Compound	Case	Functional	Remark	Fermi level position above the Si0.5Ge0.5 VBM where the stable charge state changes between +1 and 0 [eV]	Fermi level position above the Si0.5Ge0.5 VBM where the stable charge state changes between 0 and -1 [eV]
H_i near the SiO2/Si0.5Ge0.5(001) interface, Si0.5Ge0.5 coherently strained to Si	0.9 Å from interface 2 in a-SiO2, bonded to 1 O for q = +1 and to 1 Si for q = -1	HISS	one site in one model; its rebonding leaves an atom further out short of a bond; the same calculation in HSE06 missed its lab check	0.44	0.65